Calculated properties

| Crystal | System | Functional | Remark | Thermochemical threshold at 0 K [eV] |
|---|---|---|---|---|
| the gas-phase ion-pair formation e⁻ + AsHF → AsF⁺ + H⁻ + e⁻ | - | CCSD(T)//ωB97X-D3(BJ) | not checked against measurements | 11.37 |
| gas-phase dissociative electron attachment e⁻ + BMe2(OH2) → BMe2⁻ + H2O | - | ωB97M-V//ωB97X-D3(BJ) | not checked against measurements | 0.13 |
| gas-phase dissociative electron attachment e⁻ + AlH(OMe)2 → AlH(OMe) + OCH3⁻ | - | r2SCAN-D4//ωB97X-D3(BJ) | not checked against measurements | 3.22 |
| the gas-phase dissociative ionization e⁻ + ReO2(NH2) → ReO(NH2)⁺ + O + 2 e⁻ | - | ωB97M-V//ωB97X-D3(BJ) | not checked against measurements | 15.13 |
| electron-impact fragmentation of Si(O)H gas into the cation SiH⁺ and the atomic anion O⁻ | - | r2SCAN-D4//ωB97X-D3(BJ) | not checked against measurements | 12.94 |
| gas-phase dissociative electron attachment e⁻ + SbMe2(NHMe) → SbMe(NHMe) + CH3⁻ | - | CCSD(T)//ωB97X-D3(BJ) | not checked against measurements | 2.41 |
| the gas-phase dissociative ionization e⁻ + ClCN → CCl⁺ + N + 2 e⁻ | parent molecule: cyanogen chloride | r2SCAN-D4//ωB97X-D3(BJ) | - | 16.82 |
| dissociative attachment process e + RuI(CO)2 → I + Ru(CO)2⁻ in the gas phase | - | ωB97M-V//ωB97X-D3(BJ) | not checked against measurements | 1.63 |
| SH⁻ + Hf(SH)3 fragmentation channel in DEA to gaseous Hf(SH)4 | - | ωB97M-V//ωB97X-D3(BJ) | not checked against measurements | 1.86 |
| CoBr⁺ + Br + 2e⁻ channel in electron ionization of gaseous CoBr2 | - | r2SCAN-D4//ωB97X-D3(BJ) | not checked against measurements; an electronic state is unsure | 12.23 |
| the gas-phase ion-pair formation e⁻ + TiCl(OMe) → Ti(OMe)⁺ + Cl⁻ + e⁻ | - | CCSD(T)//ωB97X-D3(BJ) | not checked against measurements | 7.92 |
| gas-phase dissociative ionization e⁻ + TiCp(NH2)3 → Ti(NH2)3 + Cp⁺ + 2 e⁻ | - | B2GP-PLYP-D3(BJ)//ωB97X-D3(BJ) | not checked against measurements | 11.76 |
| dissociative electron ionisation of an isolated ZrCl4(CO) molecule giving neutral ZrCl3(CO), Cl⁺ and 2 outgoing electrons | - | r2SCAN-D4//ωB97X-D3(BJ) | not checked against measurements | 17.36 |
| the gas-phase dissociative ionization e⁻ + Hf(NH2)3(NMe2) → Hf(NH2)2(NMe2)⁺ + NH2 + 2 e⁻ | - | B2GP-PLYP-D3(BJ)//ωB97X-D3(BJ) | not checked against measurements | 10.13 |
| SH⁻ + PH2 fragmentation channel in DEA to gaseous PH2(SH) | - | CCSD(T)//ωB97X-D3(BJ) | not checked against measurements | 0.49 |
| gas-phase dissociative electron attachment e⁻ + Hf(NH2)2(NMe2) → Hf(NH2)2 + NMe2⁻ | - | PBE0-D3(BJ)//ωB97X-D3(BJ) | not checked against measurements; the spin-orbit correction may lower a closed shell slightly too much | 3.46 |